{"compound": "Ni3Pt2Co (10-10)", "space_group": "P-3m1, no. 164", "system": "6.8 Å slab", "method": "DFT (PBEsol)", "average DOS within approximately ±0.2 eV of the Fermi level [states/eV per atom]": 1.470, "spin polarization P close to the Fermi level [%]": -66.67, "largest on-site spin moment [Bohr magnetons]": 1.994}
{"compound": "CaCu2As2", "space_group": "P-3m1", "system": "(11-20) surface, 4.0 Å film", "method": "DFT (PBEsol)", "average DOS within approximately ±0.2 eV of the Fermi level [states/eV per atom]": 0.625}
{"compound": "Ga2NiRuCa (100)", "space_group": "I-4m2, no. 119", "system": "8.3 Å slab", "method": "vdW-DF3-opt1", "average DOS within approximately ±0.2 eV of the Fermi level [states/eV per atom]": 0.562}
{"compound": "IrLaMgGe2", "system": "(100) surface slab, roughly 12 Å in thickness, outermost La sites occupied by Sc", "method": "r2SCAN meta-GGA", "average DOS within approximately ±0.2 eV of the Fermi level [states/eV per atom]": 0.455}
{"compound": "Zn3Ru", "space_group": "I4/mmm, no. 139", "method": "BEEF-vdW", "average DOS within approximately ±0.2 eV of the Fermi level [states/eV per atom]": 0.454}
{"compound": "ZnTiZr4 (110)", "space_group": "P4/mmm, no. 123", "system": "8.7 Å slab", "method": "SG4", "average DOS within approximately ±0.2 eV of the Fermi level [states/eV per atom]": 1.523}
{"compound": "L12 Pd3Y (111)", "space_group": "Pm-3m, no. 221", "system": "7.0 Å slab", "method": "DFT-LDA", "average DOS within approximately ±0.2 eV of the Fermi level [states/eV per atom]": 0.497}
{"compound": "Mo2Nb (001)", "space_group": "I4/mmm, no. 139", "system": "19.1 Å slab", "method": "HSE06 hybrid DFT", "average DOS within approximately ±0.2 eV of the Fermi level [states/eV per atom]": 0.795}
{"compound": "GaIrRuCr", "space_group": "F-43m, no. 216", "method": "OFR2", "remark": "not the ground state", "average DOS within approximately ±0.2 eV of the Fermi level [states/eV per atom]": 0.130, "spin polarization P close to the Fermi level [%]": 69.85, "largest on-site spin moment [Bohr magnetons]": 2.136}
{"compound": "Ta3TiC2Sn2 (11-20)", "space_group": "P3m1, no. 156", "system": "6.4 Å slab", "method": "r2SCAN meta-GGA", "average DOS within approximately ±0.2 eV of the Fermi level [states/eV per atom]": 0.467}
{"compound": "Ga2ZnRuSc4", "space_group": "R-3m, no. 166", "method": "HSE06 hybrid DFT", "average DOS within approximately ±0.2 eV of the Fermi level [states/eV per atom]": 0.366}
{"compound": "PtMnGe (11-20)", "space_group": "P-6m2, no. 187", "system": "4.2 Å slab", "method": "DFT (PBEsol)", "average DOS within approximately ±0.2 eV of the Fermi level [states/eV per atom]": 0.666, "spin polarization P close to the Fermi level [%]": -35.57, "largest on-site spin moment [Bohr magnetons]": 3.814}
{"compound": "Au3TiMg2 (101)", "space_group": "P4/mmm, no. 123", "system": "9.1 Å slab", "method": "DFT (PBEsol)", "average DOS within approximately ±0.2 eV of the Fermi level [states/eV per atom]": 0.641, "largest on-site spin moment [Bohr magnetons]": 0.027}
{"compound": "PtCo", "space_group": "P4/nmm, no. 129", "method": "HLE17", "average DOS within approximately ±0.2 eV of the Fermi level [states/eV per atom]": 1.092, "average band velocity magnitude at E_F [10⁵ m/s]": 3.275, "spin polarization P close to the Fermi level [%]": -73.53, "largest on-site spin moment [Bohr magnetons]": 1.931, "expt.": "PtCo (CuAuI type, P4/mmm): ordered moment 1.6 μB (for Co, atomically ordered)"}
{"compound": "Sn3In8 (110)", "space_group": "C2/m, no. 12", "system": "8.7 Å slab", "method": "r2SCAN meta-GGA", "average DOS within approximately ±0.2 eV of the Fermi level [states/eV per atom]": 0.330}
{"compound": "AlPtSr2 (11-20)", "space_group": "R3m, no. 160", "system": "8.7 Å slab", "method": "r2SCAN meta-GGA", "remark": "doubtful", "average DOS within approximately ±0.2 eV of the Fermi level [states/eV per atom]": 0.728}
{"compound": "Co3Fe2 (10-11)", "space_group": "R-3m, no. 166", "system": "8.5 Å slab", "method": "BEEF-vdW", "remark": "not the ground state", "average DOS within approximately ±0.2 eV of the Fermi level [states/eV per atom]": 0.998, "spin polarization P close to the Fermi level [%]": -68.65, "largest on-site spin moment [Bohr magnetons]": 2.773}
{"compound": "Sn2Pd2La (010)", "space_group": "C2/m, no. 12", "system": "6.8 Å slab", "method": "HSE06 hybrid DFT", "average DOS within approximately ±0.2 eV of the Fermi level [states/eV per atom]": 0.549}
{"compound": "NbZrTe4", "space_group": "C2/m, no. 12", "system": "2D sheet, thickness 1 layer", "method": "rev-vdW-DF2", "average DOS within approximately ±0.2 eV of the Fermi level [states/eV per atom]": 0.586}
{"compound": "Zn4Sc2YMg", "space_group": "R-3m, no. 166", "method": "DFT (PBEsol)", "average DOS within approximately ±0.2 eV of the Fermi level [states/eV per atom]": 0.703}
{"compound": "Sb5Se5S2 (100)", "space_group": "C2/m, no. 12", "system": "13.1 Å slab", "method": "DFT-LDA", "average DOS within approximately ±0.2 eV of the Fermi level [states/eV per atom]": 0.216}
{"compound": "Y2RhPd", "space_group": "Fm-3m", "system": "(110) surface, 7.3 Å film", "method": "r2SCAN meta-GGA", "remark": "doubtful", "average DOS within approximately ±0.2 eV of the Fermi level [states/eV per atom]": 0.708}
{"compound": "Zn3CaGe2 (100)", "space_group": "C2/m, no. 12", "system": "21.5 Å slab", "method": "vdW-DF2", "average DOS within approximately ±0.2 eV of the Fermi level [states/eV per atom]": 0.266}
{"compound": "BiPd5Mg4 (101)", "space_group": "P4/mmm, no. 123", "system": "9.5 Å slab", "method": "TM", "average DOS within approximately ±0.2 eV of the Fermi level [states/eV per atom]": 0.460}
{"compound": "Cd2Sr (110)", "space_group": "Imma, no. 74", "system": "4.3 Å slab", "method": "r2SCAN meta-GGA", "remark": "doubtful", "average DOS within approximately ±0.2 eV of the Fermi level [states/eV per atom]": 0.496}
{"compound": "Ga2ZnPd2Y (11-20)", "space_group": "P-3m1, no. 164", "system": "8.5 Å slab", "method": "rev-vdW-DF2", "remark": "doubtful", "average DOS within approximately ±0.2 eV of the Fermi level [states/eV per atom]": 0.481}
{"compound": "GaCuNiRh (110)", "space_group": "F-43m, no. 216", "system": "10.2 Å slab", "method": "HSE06 hybrid DFT", "average DOS within approximately ±0.2 eV of the Fermi level [states/eV per atom]": 0.274}
{"compound": "Ca2Au2Cu", "space_group": "Immm", "system": "(100) surface, 6.3 Å film", "method": "AM05", "remark": "doubtful", "average DOS within approximately ±0.2 eV of the Fermi level [states/eV per atom]": 0.547}
{"compound": "Al3Ni2Pd (110)", "space_group": "P4/mmm, no. 123", "system": "8.2 Å slab", "method": "r²SCAN+rVV10", "remark": "doubtful", "average DOS within approximately ±0.2 eV of the Fermi level [states/eV per atom]": 0.430}
{"compound": "Y2CaTe3 (010)", "space_group": "Immm, no. 71", "system": "6.1 Å slab", "method": "r2SCAN meta-GGA", "average DOS within approximately ±0.2 eV of the Fermi level [states/eV per atom]": 0.729}
{"compound": "Al2Cu2Ca (100)", "space_group": "P4/nmm, no. 129", "system": "4.1 Å slab", "method": "AM05", "remark": "doubtful", "average DOS within approximately ±0.2 eV of the Fermi level [states/eV per atom]": 0.597}
{"compound": "InBa4O", "system": "(001) surface slab, around 9 Å in thickness, indices relative to the ordered structure's axes, outermost Ba exchanged for Sr", "method": "rev-vdW-DF2", "average DOS within approximately ±0.2 eV of the Fermi level [states/eV per atom]": 0.968}